fluorinated (110) face of rutile-phase SnO2 carrying 9.3 fluorine atoms per square nanometer, reaction Sn(tfac)2* + F* + Htfac(g) → Sn(tfac)3* + HF(g) (tfac = trifluoroacetylacetonate) at a top Sn atom (originally bonded to 5 O and 1 F), 1.29 nm² cell; rev-vdW-DF2//r2SCAN+rVV10 (remark: not checked against measurements; a state may be metastable; crowded by its periodic images; sensitive to the slab's thickness); reaction energy for uptake of the ligand: -0.07 eV
δ-ZnCl2(100), reaction Zn* + Cl* + HI(g) → ZnI* + HCl(g) at a top Zn atom (originally bonded to 4 Cl), 1.82 nm² cell; RPBE//r2SCAN+rVV10 (remark: not checked against measurements); reaction energy for uptake of the ligand: -0.17 eV
surface-fluorinated bixbyite Y2O3(111) (F coverage: 3.1 atoms/nm²), reaction Y(NMe2)2* + F* + HNMe2(g) → Y(NMe2)3* + HF(g) at a top Y atom (originally bonded to 3 O and 3 F), 1.94 nm² cell; r2SCAN+rVV10 (remark: not checked against measurements; a state may be metastable); reaction energy for uptake of the ligand: 2.33 eV
amorphous GaF3 model, reaction Ga(C2H5)2* + F* + Zn(C2H5)2(g) → Ga(C2H5)3* + ZnF(C2H5)(g) at a top Ga atom (originally bonded to 5 F), 1.39 nm² cell; RPBE//r2SCAN+rVV10 (remark: not checked against measurements; a state may be metastable; one site of one small amorphous model); reaction energy for uptake of the ligand: 0.11 eV